LDA on r2SCAN+rVV10 geometries run on free-standing (101) slab of tetragonal (P42/nmc) HfO2 with 5 cation layers, hkl for a 3.6 × 3.6 × 5.2 Å cell, ε_biax = +3%, bare, symmetry enforced (remark: not checked against measurements; keeps its phase only while its symmetry is held) finished: specific surface energy (mean of both faces, relative to the equally strained crystal) = 1.70 J/m2, E_rel (ref. bulk m-phase, P21/c, at zero strain) = 683.7 meV per cation, size of the vacuum-level shift from one face to the other = 0.00 eV
optB88-vdW//rev-vdW-DF2 run on the reaction CH3N(CH2)CHCHN(CH2)CH3* → CH3N(CH2)CHCN(CH2)CH3* + H* on Ni-terminated δ-Ni2Si(100) (axes b < a < c) (remark: the same calculation in rev-vdW-DF2 missed its lab check) finished: forward activation barrier from the adsorbed reactant = 1.39 eV
rev-vdW-DF2 run on clean Cu(100), ordered monolayer of the phosphonic acid C11H25O3P (R-PO(OH)2 → RPO3H* + ½ H2, R = undecyl), 5.26 molecules per square nanometre, with 2 in the computational cell (remark: not checked against measurements) finished: work function of the surface without the monolayer = 4.81 eV
DFT-LDA run on antipolar o-ZrO2 (Pbca) with 6.25% Al cation substitution compensated by 1.56% vacancies on the O sublattice, epitaxial constraint: polar phase (001), biaxial strain -3%, orientation of lowest energy for this phase, 1 SQS, Zr30Al2O63 (remark: not checked against measurements) finished: shortest edge length of the pseudo-cubic unit cell = 4.850 Å, pseudocubic lattice parameter b_pc, with a_pc ≤ b_pc ≤ c_pc = 5.034 Å, largest pseudocubic lattice parameter = 5.231 Å
DD-r2SCAN run on ordered Hf0.5Zr0.5O2 (Pc), Co replacing Hf, atomically ordered alloy, global-minimum geometry for each charge state q (remark: the supercell may bias an open shell's anisotropy; not checked against measurements) finished: change in formation energy per unit tensile biaxial strain in the (001) plane for charge state -3 with the Fermi level at the valence band maximum = -51 meV/%, slope of defect formation energy vs. tensile strain, uniaxial stress along [100], charge -3, Fermi level at the valence band edge = 38 meV/%
r2SCAN meta-GGA run on Th segregant at the Ta-terminated Ir(111)/WC-type TaN(0001) coincidence interface, most stable site, solute coverage 1 atom per 1.02 nm², 16:13 coincidence cell, 13.9° rotation, TaN strained 2.7% and 2.7% (remark: an idealized interface, with no sites tried inside the TaN) finished: minimum Th-Ir distance from the solute = 2.80 Å, Bader charge of solute Th = 1.70 e, m_Hirshfeld of the Th solute = 0.00 μB, Voronoi volume V_V of solute Th = 16.5 Å3
PBEsol on rescaled r2SCAN geometries run on MoSi2 (I4/mmm), free-standing (101) slab, 0.59 nm thick,, 6 atomic layers thick, terminated on each side by Si 0.99 Å above the next Mo plane before relaxation, ordered top-side O adsorption at 7.4×10¹⁴ atoms/cm² (remark: not checked against measurements) finished: [E(slab + n O) − E(slab) − (n/2) E(O2)]/n without ZPE = -3.25 eV
RPBE run on Al4Ca (I4/mmm), native Al interstitial (remark: the same calculation in r2SCAN missed its lab check on diffusion in compounds) finished: basal-plane migration energy = 0.39 eV, activation energy for diffusion in the basal plane (formation + migration), stoichiometric crystal at 300 °C = 2.11 eV, migration energy E_m (∥ c) = 0.60 eV, c-axis diffusion activation energy Q, E_f + E_m, stoichiometric composition at 300 °C = 2.32 eV
r2SCAN + SOC + Boltzmann transport with a constant mean free path run on LaAg2Si2 (I4/mmm), DFT-r2SCAN optimised crystal structure (remark: not checked against measurements) finished: transverse ordinary magnetoresistance Δρ/ρ_0 (three-axis mean, B × mean free path = 100 T·nm) = 0.72 %, transverse ordinary magnetoresistance Δρ/ρ_0 (three-axis mean, B × mean free path = 1000 T·nm) = 20 %, longitudinal orbital magnetoresistance Δρ/ρ at Bℓ = 100 T nm, averaged over three axes = 0.50 %, longitudinal orbital magnetoresistance Δρ/ρ at Bℓ = 1000 T nm, averaged over three axes = 16 %
PBEsol on r2SCAN+rVV10 geometries run on (001)-oriented SrMoO3/P4mm-BaTiO3/SrMoO3 heterostructure with SrO-terminated electrodes under short-circuit boundary conditions, 17 cation planes with TiO2 outermost, SrMoO3 (Pm-3m perovskite) strained to the film's in-plane cell, sharp-interface monodomain model (remark: the same calculation in r2SCAN+rVV10 missed its lab check; carriers spilled into the film in r2SCAN+rVV10, so barriers and fields reflect a pinned band edge, not the interface; includes any change in the interface's bonding) finished: electron barrier with polarization pointing away from the electrode minus that with it pointing toward the electrode = 0.43 eV
r2SCAN-D4/SMD//B3LYP-D4 with 12 explicit outer waters run on reaction [CrO3(OH)]⁻ + HF ⇌ [CrO3F]⁻ + H2O in aqueous solution (remark: not checked against measurements, and ωB97M-V/SMD's mean absolute error on binding constants is 1.8 log units) finished: log K value for the reaction at 25 °C = -1.3
r2SCAN-D4//ωB97X-D3(BJ) run on gas-phase abstraction Cu(iPr-amd) + OH → Cu(CH3CH(CH3)NC(CH2)NCH(CH3)CH3) + H2O, iPr-amd: N,N'-diisopropylacetamidinate (remark: the same calculation in ωB97M-V missed its lab check on transition metals' reaction enthalpies) finished: reaction enthalpy ΔH_r (298 K) = -101.0 kJ mol⁻¹
HSE06 on r2SCAN geometries run on Si (Fd-3m), Al substituting for Si at the 90° Shockley partial, Burgers vector 1/6⟨112⟩, line along ⟨110⟩, glide plane (111), core structure: glide set, with the double-period reconstruction, one defect per 15.4 Å of line (remark: not checked against measurements) finished: most stable charge state at the dislocation core with the Fermi level at mid-gap = -1 e, most stable charge state in the bulk with the Fermi level at mid-gap = -1 e
r2SCAN ΔSCF on r2SCAN+rVV10 geometries run on Si3N4 (amorphous, 4.3 NH2 + 4.3 NH per nm²), Hf atom (bonded to 4 I, and to 2 N of the surface) of intact adsorbed HfI4, 0.86 nm⁻² coverage (remark: its lab check passed, but had no case like this; one small patch, and a learned potential made the glass; the surface is metastable, as it has a lower form; its calibration, in a metal, may not carry over; at best metastable, as a reacted form is lower; less sure, as electrons probably drifted into a level that the hole pulls down; less sure for a transition metal in a compound) finished: Hf 4f7/2 binding energy (referenced to the vacuum level of the adsorbate-free surface, calibrated to one measured line) = 20.88 eV
PBEsol ΔSCF on r2SCAN+rVV10 geometries run on α-cristobalite SiO2(101) with 4.9 single silanols per nm², Si atom (in C4H11OSi; bonded to O and 2 C, and to O of the surface) of the adsorbed product of the step O-H* + SiMe3(OEt) → O-SiMe2(OEt)* + CH4, coverage 0.61 per nm² (remark: not checked against measurements; the product may have lower forms) finished: core-level Si 2p3/2 binding-energy shift (relative to Si bonded to O and 3 C in gaseous SiMe3(OEt)) = 1.27 eV
r2SCAN meta-GGA run on a-InGaZnO4 at a low density of 4.75 g/cm³, O atom (bonded to 1 In, 1 Ga and 2 Zn at 1.89 to 2.25 Å), non-defective cell, melt-quench realization 8 (remark: such values missed their lab check; a learned potential made the glass) finished: ¹⁷O NMR quadrupolar coupling parameter C_Q = 3.30 MHz, EFG asymmetry parameter η = 0.81
a mean-field microkinetic model on r2SCAN+rVV10//rev-vdW-DF2 (worse than guessing on published processes) run on thermal ALD of NiSi on Ni/Si-terminated NiSi(111) from Ni(iPr-amd)2, then SiH3N(CH3)2, doses: 10 Pa for 2 s then 100 Pa for 10 s, with 5 s purges, iPr-amd: N,N'-diisopropylacetamidinate (remark: this model missed its lab check; growth from the precursor alone may be false; the precursor already loosens a ligand as it lands; the model has no sink for the precursor's carbon, so any that stays limits growth; no growth of NiSi, with solid Si3N4 favoured; that may be false, as this functional puts deposition too far uphill) finished: net growth per cycle (GPC) of Ni at 100 °C = 0.00 atoms/nm², net growth per cycle (GPC) of Si at 100 °C = 0.00 atoms/nm², net growth per cycle (GPC) of Ni at 200 °C = 0.00 atoms/nm², net growth per cycle (GPC) of Si at 200 °C = 0.00 atoms/nm², net growth per cycle (GPC) of Ni at 300 °C = 0.00 atoms/nm², net growth per cycle (GPC) of Si at 300 °C = 0.00 atoms/nm²
r2SCAN-D4//ωB97X-D3(BJ) run on the gas-phase dissociation InH2(OMe) → InH(OMe) + H (remark: not checked against measurements) finished: bond strength (BDE, 0 K) = 2.80 eV
HISS run on wurtzite GaN (P63mc), Nb on Ga's site, net spin 0 μB at charge +2 and 1 μB at charge +1 (remark: such values missed their lab check) finished: luminescence band width at 0 K for capture of an electron by the defect with charge +2 = 0.48 eV, emission FWHM at 0 K for hole capture in charge state +1 = 0.49 eV
HSE06 on r2SCAN geometries run on amorphous 5:1:3 indium-gallium-zinc oxide, O atom (bonded to 1 In and 2 Zn; to 2 In and 2 Zn without the defect; 2.87 Å from the defect) at interstitial H (charge -1; as H on metal; nearest metals Zn at 1.7 Å, Ga at 1.7 Å, Zn at 2.8 Å, Zn at 2.9 Å and Ga at 3.1 Å) (remark: such values missed their lab check; a learned potential made the glass; usually not the lowest form at this charge; includes a lasting rearrangement of the glass) finished: ¹⁷O NMR quadrupolar coupling parameter C_Q = 4.46 MHz
transition-state theory on rev-vdW-DF2//r2SCAN+rVV10 run on a-TiO2 with an OH site density of 4.1 sites/nm², reaction C2H3O2* + H2O → AcOH + OH* at a full inhibitor layer of acetic acid (bound by AcOH + OH* → C2H3O2* + H2O; 4.1 per nm²), 1.46 nm² supercell, gas pressure 10 Pa (remark: r2SCAN+rVV10 missed its lab check on layers' densities and losses; includes a rearrangement of the surface; one patch of a glass that a learned potential made; the loss may only thin the layer) finished: common logarithm of the net per-site reaction rate in s⁻¹ at 150 °C, competition from other reactions ignored = 1.0, common logarithm of the net per-site reaction rate in s⁻¹ at 250 °C, competition from other reactions ignored = 2.0, common logarithm of the net per-site reaction rate in s⁻¹ at 350 °C, competition from other reactions ignored = 2.7, common logarithm of the net per-site reaction rate in s⁻¹ at 450 °C, competition from other reactions ignored = 3.2
HSE06 on r2SCAN geometries run on amorphous Ga-Zn oxide (Ga:Zn = 1:1), Zn atom (neighbours O at 1.93, 1.94 and 1.97 Å; nearest metal Ga at 3.09 Å; 1.9 Å from the defect) at an O vacancy (charge +1; the missing O was bonded to 2 Ga and 1 Zn; nearest metals Ga at 1.9 Å, Zn at 1.9 Å, Ga at 2.5 Å, Zn at 3.0 Å and Ga at 3.4 Å) (remark: a learned potential made the glass; this form is never the stable one in HSE06) finished: atomic s spin population ρ_s in the PAW sphere = 0.025 electrons, p-projected spin density integrated over the atomic PAW sphere = 0.035 electrons, d-projected spin population within the atomic PAW sphere = 0.009 electrons
HSE06 on r2SCAN geometries run on amorphous 1:1:2 indium-gallium-zinc oxide, O atom (bonded to 1 Ga and 2 Zn; 1.95 Å from the defect) at interstitial H (charge +1; as a hydroxyl; nearest metals Zn at 2.2 Å, Zn at 2.5 Å, Zn at 2.5 Å, In at 2.7 Å and Zn at 3.1 Å) (remark: such values missed their lab check; a learned potential made the glass) finished: ¹⁷O NMR quadrupolar coupling parameter C_Q = 4.14 MHz
RPBE run on a single Ru adatom at a B step (with a triangular microfacet), with Ti in every third site of its edge, of Ru(0001) (remark: the adatom is metastable, as it's lower once it enters or rearranges the surface; functionals disagree on its spin; the added element's arrangement is assumed) finished: energy at the lower step edge relative to the terrace = -0.423 eV
transition-state theory on PBEsol run on single Mo adatom on the Mo_0.75Sb_0.25 surface alloy on Mo(110) (alloyed in the top layer only) (remark: not checked against measurements; the added element's arrangement is assumed; the prefactor is assumed, and may be tenfold off) finished: adatom-surface atom exchange rate per path at 25 °C = 190000 s⁻¹, adatom-surface atom exchange rate per path at 100 °C = 7.6e+06 s⁻¹, adatom-surface atom exchange rate per path at 250 °C = 5.6e+08 s⁻¹, adatom-surface atom exchange rate per path at 400 °C = 6.5e+09 s⁻¹
HSE06 + a hydrogenic model with r2SCAN's band mass run on WO3 (P21/c), As at an interstitial site (remark: a lower state may be missing; the host's gap is unsure; this method missed its lab check) finished: (3+/2+) level relative to the valence band maximum = 3.00 eV, (3+/2+) level's depth below the conduction band minimum = 0.11 eV, (2+/+) level relative to the valence band maximum = 3.06 eV, (2+/+) level's depth below the conduction band minimum = 0.05 eV, (+/0) level relative to the valence band maximum = 3.10 eV, (+/0) level's depth below the conduction band minimum = 0.01 eV
HISS run on near-interface Si dangling bond with three O neighbours in SiO2 on the polar 4H-SiC surfaces, 4.6 Å into the amorphous SiO2 from interface 1, the Si face, (0001), of 4H-SiC against SiO2, total charge 0, reaction: Si-H + H′2 → Si-H′ + HH′ (remark: one path at one site in one model; the same calculation in HSE06 missed its lab check) finished: energy of the reaction's starting structure, taking the isolated uncharged passivated site plus H2 in vacuum as zero = 0.03 eV, energy of the activated complex (ref. charge-neutral passivated site alone and free H2) = 3.03 eV, final-state energy E_FS measured from the neutral passivated site and gas-phase H2 at infinite separation = 0.05 eV
r2SCAN+rVV10 run on hydroxylated monoclinic ZrO2(-111), with 4.5 bridging OH per nm², tetrakis(dimethylamido)molybdenum adsorbed, 1.33 nm² cell (remark: not checked against measurements; includes a rearrangement of the surface) finished: molecular adsorption energy (negative if bound) = -1.78 eV
HSE06 hybrid DFT run on F_O defect in a-In-Ga-Zn-O with a cation ratio of In:Ga:Zn = 3:1:1, average over 4 sites with 2 In and 1 Zn in the defect anion's first shell, ε_F at the CBM, chemical potentials ½E(F2) and ½E(O2) (remark: a learned potential made the glass; not checked against measurements; some sites trap no further electrons) finished: defect formation energy, q = +1 = -1.31 eV
B2GP-PLYP-D3(BJ)//ωB97X-D3(BJ) run on reaction SnFI(g) + e⁻ → SnF⁺(g) + I(g) + 2e⁻ (remark: not checked against measurements) finished: thermochemical onset at 0 K = 10.07 eV
PBEsol on r2SCAN+rVV10 geometries run on V replacing a host Nb atom at the 180° domain wall lying in the (11-20) plane of ferroelectric LiNbO3 (R3c), Y wall, defect charged 0, at (0, 0, 0) of the rhombohedral cell of the unpolarized parent, 82 Å² of wall for each defect (remark: not checked against measurements) finished: barrier to the wall stepping through the defect in the more favorable direction = 0.276 eV, harder-direction activation barrier for a domain-wall step across the defect = 0.277 eV, maximum cumulative energy rise as the domain wall passes the defect, easier direction = 0.388 eV, E_a for domain-wall motion past the defect (overall, hard direction) = 0.389 eV, ΔE‡ for motion of the undefected domain wall, same area of wall = 0.172 eV
r2SCAN + harmonic transition-state theory run on an O vacancy near the interface of SiO2 on Si0.75Ge0.25(001) strained to Si, 0.1 Å into the amorphous SiO2 from interface 1, total charge 0, reaction: Si-Si + HF → Si-F + H-Si (remark: one path at one site in one model; only H's modes are counted; no tunnelling; not checked against measurements) finished: k_H/k_D for the forward reaction at 125 °C = 4.2, k_H/k_D for the forward reaction at 400 °C = 2.4, ratio of reverse rate constants for H and D, k_r(H)/k_r(D), at 125 °C = 2.6, ratio of reverse rate constants for H and D, k_r(H)/k_r(D), at 400 °C = 1.9